{"formula": "Ti3C2Bi2", "sg": "R-3m", "xc": "DFT-r2SCAN", "energy of formation [eV per atom]": -0.68}
{"formula": "Sc4TeS2", "sg": "Cmcm", "xc": "DFT-r2SCAN", "shear modulus [GPa]": 35, "Young's modulus [GPa]": 93}
{"formula": "ScTi2Mo2Ru2", "sg": "R-3m", "xc": "DFT-r2SCAN", "density [g/cm³]": 8.17, "energy above competing phases [meV/atom]": 56, "cohesive energy [eV/atom]": 5.78, "states at Fermi level [per eV per atom]": 0.44}
{"formula": "MgB16N16", "sg": "R3m", "case": "start: r²SCAN", "xc": "G0W0 from r²SCAN", "least direct gap by G0W0 from r2SCAN [eV]": 4.69, "excess of the least direct gap over the band gap by G0W0 from r2SCAN [eV]": 1.38}
{"formula": "Ba4Mo3Se7", "sg": "Fm-3m", "case": "neutral Se monovacancy, at the Se-rich extreme", "xc": "DFT-r2SCAN", "defect formation energy [eV]": 3.77}
{"formula": "Mg3CTe", "sg": "Pm-3m", "xc": "r²SCAN+rVV10", "volume [Å³ per atom]": 17.8}
{"formula": "Ac4Al3CrO12", "sg": "Im-3m", "xc": "DFT-r2SCAN", "density [g/cm³]": 8.75, "energy above competing phases [meV/atom]": 1, "cohesive energy [eV/atom]": 6.62}
{"formula": "(102) Hf10CuC8S4 surface", "sg": "P2/m", "case": "slab: large", "xc": "DFT-r2SCAN", "adsorption energy of F by r2SCAN [eV]": -1.20}
{"formula": "La7Ni8ScO16(O2)8", "sg": "P1", "xc": "r²SCAN+U", "largest atomic moment [μB]": 0.97, "magnetisation [T]": 0.00, "lead of parallel spins over the best other order [meV per magnetic atom]": -5.1}
{"formula": "Mg4Rh7As6", "sg": "Im-3m", "case": "(110) surface", "xc": "DFT-r2SCAN", "surface energy [J/m²]": 1.28}
{"formula": "Ta3Sn", "sg": "P4/nmm", "xc": "DFT-r2SCAN", "density [g/cm³]": 14.43, "energy above competing phases [meV/atom]": 134, "cohesive energy [eV/atom]": 6.73, "states at Fermi level [per eV per atom]": 0.87}
{"formula": "(102) Li2Ba4OF8 surface", "sg": "P4/mmm", "xc": "G0W0 from r²SCAN, with the vacuum from r²SCAN", "remark": "the crystal distorts in a learned potential", "ionisation energy by G0W0 at the most stable face [eV]": 5.01, "electron affinity by G0W0 [eV]": -0.50}
{"formula": "wurtzite-derived BeCN2", "xc": "DFT-HSE06", "energy of formation [eV per atom]": -0.44}
{"formula": "Ba2LuZrHO5", "sg": "Pmc2_1", "xc": "DFT-r2SCAN", "volume [Å³ per atom]": 15.3}
{"formula": "Cu3AlTe3", "sg": "Pnma", "xc": "DFT-r2SCAN", "density [g/cm³]": 5.77, "energy above competing phases [meV/atom]": 124, "cohesive energy [eV/atom]": 3.31}
{"formula": "K8Na3GaAl4F24", "sg": "Pm-3m", "xc": "DFT-r2SCAN", "hole self-trapping energy [eV]": 1.99, "depth of the self-trapped hole's level [eV]": 3.97}
{"formula": "(100) Ba2Sc2O5 surface", "sg": "Pbam", "xc": "DFT-r2SCAN", "surface energy [J/m²]": 0.94}
{"formula": "Hg5Cd12GeSe6S12", "sg": "Cm", "xc": "an optimally tuned hybrid (PBE-based)", "tuned share of exact exchange at short range [%]": 29.4, "spread of the Wannier function that it's tuned on [Å²]": 3.04}
{"formula": "Li2RhZn", "sg": "F-43m", "xc": "DFT-r2SCAN", "net moment [μB per atom]": 0.00}
{"formula": "(111) LiLa4Ni surface", "sg": "F-43m", "case": "different surface termination, without spin polarization", "xc": "DFT-r2SCAN", "surface energy [J/m²]": 0.79}
{"formula": "dicopper selenide", "sg": "P-3m1", "xc": "DFT-r2SCAN", "energy of formation [eV per atom]": -0.11, "experiment": "Cu2Se (phase not stated): formation enthalpy -14.5 kcal/mol"}
{"formula": "Ti3RuO8", "sg": "Immm", "xc": "DFT-r2SCAN", "net moment [μB per atom]": 0.00}
{"formula": "Ti16Os16Ir16Ga15Ge", "sg": "Cm", "xc": "DFT-r2SCAN", "density [g/cm³]": 14.67, "energy above competing phases [meV/atom]": 11, "cohesive energy [eV/atom]": 6.42, "states at Fermi level [per eV per atom]": 0.15}
{"formula": "lithium iridate", "sg": "C2/m", "xc": "DFT-HSE06", "calculated least direct gap [eV]": 1.36, "calculated band gap with spin-orbit coupling [eV]": 1.09}